Calculated properties

Q: What does DFT-r2SCAN give for trigonal Al4Ca3Si6 in P-3m1?
A: The unscreened plasma energy of free electrons is 2.25 eV, the least unscreened plasma energy over polarisations is 0.41 eV, the lowest plasmon is 14.68 eV, the sunlight absorbed by an opaque piece is 59 %, the daylight through a 10 nm film is 29 % and the width of hyperbolic range is 0.23 eV.

Task: estimate the r2SCAN+rVV10 result for rhombohedral InPbCl3 in R-3.
Answer: field gradient Vzz (Cl) 4.42 ×10²¹ V/m², field gradient's asymmetry (Cl) 0.81, quadrupole coupling size (Cl) 8.74 MHz and highest NQR line (Cl) 4.83 MHz

Task: estimate the r2SCAN+rVV10 result for monoclinic Pd3Nb4Se12 in C2/m.
Answer: formation energy -0.8 eV per atom

Q: What does r2SCAN+rVV10 give for rhombohedral CuAg3S2 in R-3m?
A: The electron mass (in the ab plane) is 0.37 m_e and the electron mass (along c) is 0.55 m_e.

Q: What does DFT-HSE06 give for tetragonal CdMgSi2As4 in I-4?
A: The calculated least direct gap is 1.90 eV and the calculated band gap with spin-orbit coupling is 1.83 eV.

Q: What does DFT-r2SCAN give for orthorhombic AuY4Te in Pnma?
A: The states at Fermi level with spin-orbit coupling is 0.70 per eV per atom.

Task: estimate the DFT-r2SCAN result for monoclinic SnCuPt4 in C2/m.
Answer: permittivity at 633 nm (ε1) -8.6 and permittivity at 633 nm (ε2) 17

Task: estimate the DFT-r2SCAN result for rhombohedral AuAg2PdMg4 in R-3m.
Answer: reflectance (450 nm) 76 %, reflectance (550 nm) 70 %, reflectance (633 nm) 72 % and reflectance (650 nm) 73 %

Task: estimate the DFT-r2SCAN result for hexagonal HoK3Si2O7 in P6_3/mcm.
Answer: mean Bader charge (K) 0.85 e, mean Bader charge (Ho) 2.26 e, mean Bader charge (Si) 3.31 e and mean Bader charge (O) -1.63 e

Task: estimate the DFT-r2SCAN result for orthorhombic AlZnCu2Ca in Imm2.
Answer: volume 17 Å³ per atom

Task: estimate the r2SCAN shifted to the HSE06 gap result for monoclinic Cr3GaSe5 in C2/m.
Answer: refractive index at 589 nm (at 14° from a) 3.40, refractive index at 589 nm (along b) 3.85 and refractive index at 589 nm (at 18° from c) 3.75

Q: What does DFT-HSE06 give for monoclinic Pu2TlRb3Se6 in C2/m?
A: The calculated band gap is 0.6 eV.

Q: What does r2SCAN+rVV10 give for monoclinic Bi2InMg2 in P2_1/m?
A: The formation energy is -0.2 eV per atom.

Task: estimate the DFT-r2SCAN result for Sr2RhPtIn4 in Amm2.
Answer: mean Bader charge (Sr) 1.36 e, mean Bader charge (Rh) -1.19 e, mean Bader charge (Pt) -1.50 e and mean Bader charge (In) -0.01 e

Task: estimate the DFT-r2SCAN result for tetragonal Pd2TaMg in P4/mmm (remark: metallic, and in good metals electrons carry most of the heat).
Answer: bulk over shear modulus 2.18, longitudinal sound speed 4.65 km/s, transverse sound speed 2.48 km/s, mean sound speed 2.77 km/s, Debye temperature 329 K and minimum lattice thermal conductivity 0.85 W/(m K)

Task: estimate the r2SCAN+rVV10 result for triclinic C18H12AuS12 in P-1.
Answer: states at the Fermi level 0.15 per eV per atom

Q: What does DFT-r2SCAN give for hexagonal NbTiCAs in P6_3mc?
A: The reflectance (450 nm) is 48 %, the reflectance (550 nm) is 47 %, the reflectance (633 nm) is 50 % and the reflectance (650 nm) is 51 %.

Task: estimate the DFT-r2SCAN result for monoclinic Ga3Rh2Zr2 in C2/m.
Answer: states at the Fermi level 0.47 per eV per atom

Task: estimate the DFT-r2SCAN result for trigonal Li2BaMgP2O8 in P-3.
Answer: bulk modulus 94 GPa

Task: estimate the r2SCAN + SOC result for monoclinic RuBa2K3O6 in C2/m.
Answer: magnetic anisotropy constant 0.28 MJ/m³ and magnetic anisotropy energy 0.37 meV per magnetic atom

Q: What does DFT-r2SCAN give for monoclinic Pd2Mg3Y2 in C2/m?
A: The volume is 22 Å³ per atom.

Task: estimate the r2SCAN+rVV10 result for C4H7N2O3PZn in P212121.
Answer: electron density of states mass 7.2 m_e, effective density of conduction states at 300 K 4.9e+20 per cm³, distance to the next conduction band 0.00 eV, hole mass 6.6 m_e, hole density of states mass 13 m_e and effective density of valence states at 300 K 1.2e+21 per cm³

Q: What does DFT-r2SCAN give for SrCaAg10 in Pmmm?
A: The resistivity times mean free path along worst axis is 16.1 ×10⁻¹⁶ Ω m².

Task: estimate the r2SCAN+rVV10 result for tetragonal Sn2CuMgAs4 in I-4.
Answer: shear modulus 18.1 GPa, Young's modulus 49.6 GPa, Poisson ratio 0.37, density 5.10 g/cm³, hydrostatic bulk modulus 61.5 GPa and universal anisotropy index 0.78

Task: estimate the r2SCAN+rVV10 result for Gd2SbI2 in P-3m1.
Answer: daylight through a 10 nm film 52 %, width of hyperbolic range 0.54 eV and mean interband ε2 from 800 to 2500 nm 2.0

Q: What does DFT-r2SCAN give for tetragonal Ir2ScY2 in P4/mbm?
A: The resistivity times mean free path along worst axis is 24.0 ×10⁻¹⁶ Ω m².

Q: What does r2SCAN+rVV10 give for the 119Sn Mössbauer spectrum of monoclinic Sn2Mg2As3P in C2?
A: The isomer shift against CaSnO3 or SnO2 (Sn) is 1.69 mm/s, the quadrupole splitting (Sn) is 0.05 mm/s, the field gradient Vzz (Sn) is -0.55 ×10²¹ V/m² and the field gradient's asymmetry (Sn) is 0.85.

Task: estimate the r2SCAN+rVV10 result for trigonal NiTaTe2 in P3m1.
Answer: magnetisation 0.076 T and spin polarisation at Fermi level -13 %

Task: estimate the DFT-r2SCAN result for rhombohedral Mn2LaSi in R3m.
Answer: states at the Fermi level 0.48 per eV per atom

Task: estimate the DFT-HSE06 result for monoclinic CoSeO3·H2O in P2_1/c.
Answer: calculated band gap 4.7 eV

Task: estimate the r2SCAN shifted to the HSE06 gap result for PbFCl-type barium fluoride chloride.
Answer: refractive index at long wavelengths 1.68, electronic permittivity 2.83, refractive index at 589 nm 1.70, birefringence at long wavelengths 0.011, birefringence at 589 nm 0.012 and Abbe number 57
In the lab, BaClF (P4/nmm) shows a refractive index of 1.64 (tetragonal, at 589 nm, single index listed).

Task: estimate the r2SCAN+rVV10 result for monoclinic InCsP2Se7 in C2.
Answer: formation energy -0.5 eV per atom